Computed values

formula & symmetry & system & theory & remark & result \\
\hline
diamond cubic Si & Fd-3m & Se on Si's site next to a vacancy of Si, net spin 1 μB at charge +1 and 2 μB at charge 0 & r2SCAN & the spin is unsure; such values missed their lab check & lattice relaxation energy in charge state +1, starting from the relaxed structure of charge state 0 0.15 eV; Huang–Rhys factor S for relaxation in charge state +1 from the geometry of charge state 0 12; accepting-mode phonon energy ħΩ for charge state +1, along the +1/0 configuration coordinate 13 meV; lattice relaxation energy in charge state 0, starting from the relaxed structure of charge state +1 0.20 eV; Huang–Rhys factor S for relaxation in charge state 0 from the geometry of charge state +1 14; accepting-mode phonon energy ħΩ for charge state 0, along the +1/0 configuration coordinate 14 meV \\
alpha-quartz silicon(IV) oxide & P3₂21 & V(O)-As(Si) pair, total magnetic moment 0 μB for q = +1 and 1 μB for q = 0, metastable configuration at q = 0 & DD-r2SCAN & such values missed their lab check & lattice relaxation energy in charge state +1, starting from the relaxed structure of charge state 0 3.15 eV \\
monoclinic hafnium dioxide & P2₁/c & Al(Hf), total magnetic moment 2 μB for q = +1 and 1 μB for q = 0 & DD-r2SCAN & the same atoms are lower as another defect; from an extrapolated curve; such values missed their lab check & lattice relaxation energy in charge state +1, starting from the relaxed structure of charge state 0 1.16 eV; Huang–Rhys factor S for relaxation in charge state +1 from the geometry of charge state 0 34 \\
wurtzite GaN & P63mc & interstitial Ga, net spin 0 μB at charge +3 and 1 μB at charge +2 & r2SCAN & such values missed their lab check & lattice relaxation energy in charge state +3, starting from the relaxed structure of charge state +2 0.72 eV; Huang–Rhys factor S for relaxation in charge state +3 from the geometry of charge state +2 24; accepting-mode phonon energy ħΩ for charge state +3, along the +3/+2 configuration coordinate 25 meV; accepting-mode phonon energy ħΩ for charge state +2, along the +3/+2 configuration coordinate 27 meV; luminescence band width at 0 K for capture of a hole by the defect with charge +2 0.38 eV \\
4H-carborundum & - & Ptᵢ, total magnetic moment 1 μB for q = +1 and 0 μB for q = 0 & HSE06 & such values missed their lab check & lattice relaxation energy in charge state +1, starting from the relaxed structure of charge state 0 0.43 eV; Huang–Rhys factor S for relaxation in charge state +1 from the geometry of charge state 0 14; accepting-mode phonon energy ħΩ for charge state +1, along the +1/0 configuration coordinate 26 meV; lattice relaxation energy in charge state 0, starting from the relaxed structure of charge state +1 0.66 eV; Huang–Rhys factor S for relaxation in charge state 0 from the geometry of charge state +1 14; accepting-mode phonon energy ħΩ for charge state 0, along the +1/0 configuration coordinate 42 meV \\
β-Ga2O3 & C2/m & interstitial C, net spin 0 μB at charge +2 and 1 μB at charge +1 & DD-r2SCAN & one charge is never the lowest (negative U); from an extrapolated curve; such values missed their lab check & lattice relaxation energy in charge state +1, starting from the relaxed structure of charge state +2 1.50 eV; Huang–Rhys factor S for relaxation in charge state +1 from the geometry of charge state +2 31 \\
beta-trisilicon tetranitride & - & Hᵢ, total magnetic moment 0 μB for q = +1 and 1 μB for q = 0, metastable configuration at q = 0 & DD-r2SCAN & one charge is never the lowest (negative U); such values missed their lab check & lattice relaxation energy in charge state +1, starting from the relaxed structure of charge state 0 1.98 eV; Huang–Rhys factor S for relaxation in charge state +1 from the geometry of charge state 0 31; accepting-mode phonon energy ħΩ for charge state +1, along the +1/0 configuration coordinate 59 meV; accepting-mode phonon energy ħΩ for charge state 0, along the +1/0 configuration coordinate 54 meV; luminescence band width at 0 K for capture of a hole by the defect with charge 0 0.89 eV \\
InGaZnO₄ (indium gallium zinc oxide) & P2/m & V(In), cation-ordered structure, In site coordinated by 6 O, average distance 2.19 Å, total magnetic moment 2 μB for q = -1 and 1 μB for q = -2 & HSE06 & one charge is never the lowest (negative U); from an extrapolated curve; such values missed their lab check & lattice relaxation energy in charge state -1, starting from the relaxed structure of charge state -2 1.03 eV; Huang–Rhys factor S for relaxation in charge state -1 from the geometry of charge state -2 32 \\